First-principles data

1. (110) ZnBeSi2N4 surface [I-4], ZnSiN2 termination above N, from the bulk band edges: r2SCAN meta-GGA EA 2.15 eV